First-principles data

DFT-r2SCAN predicts that a neutral Ca antisite on the La site (CaLa) in Ca$_2$La$_2$Ru (No. 123) (30-atom cell) has a mean outward shift of the defect site's first shell of neighbours of 0.248 Å and a largest shift of a host atom of 0.248 Å.
DFT-PBEsol gives a neutral vacant C site ($\mathrm{Va_{C}}$) (next to 3 Cr and 3 Ti) in Ti$_2$V$_2$CrC$_5$ (No. 160) (40-atom cell) a mean outward shift of the defect site's first shell of neighbours of 0.098 Å and a largest shift of a host atom of 0.144 Å.
DFT-r2SCAN gives a neutral vacant Se site (VSe) (site 1 of 5) in ordered ZnS$_{0.125}$Se$_{0.875}$ (No. 1) (32-atom cell) a mean outward shift of the defect site's first shell of neighbours of -0.269 Å and a largest shift of a host atom of 0.736 Å.
DFT-r2SCAN gives a neutral vacant In site (VIn) in Ca$_3$InO (No. 221) (35-atom cell) a mean outward shift of the defect site's first shell of neighbours of 0.068 Å and a largest shift of a host atom of 0.083 Å.
DFT-r2SCAN predicts that a neutral vacant Mo site (VMo) in Ti$_5$MoCu$_2$ (No. 139) (32-atom cell) has a mean outward shift of the defect site's first shell of neighbours of -0.053 Å and a largest shift of a host atom of 0.111 Å.
DFT-PBEsol predicts that a neutral Li vacancy in KLiBr2 (Cmcm) (32-atom cell) has a mean outward shift of the defect site's first shell of neighbours of 0.054 Å and a largest shift of a host atom of 0.284 Å.
DFT-r2SCAN predicts that a neutral vacant O site (VO) (site 4 of 8) in MgAl$_{10}$O$_{16}$ (No. 160) (27-atom cell) has a mean outward shift of the defect site's first shell of neighbours of -0.064 Å and a largest shift of a host atom of 0.188 Å.
DFT-PBEsol gives a neutral Ga antisite on the Mg site (GaMg) in MgGa$_5$ (No. 155) (24-atom cell) a mean outward shift of the defect site's first shell of neighbours of -0.021 Å and a largest shift of a host atom of 0.053 Å.